- V2O11S2 (space group C2/c): r2SCAN+rVV10 net spin moment 0.00 μ_B/atom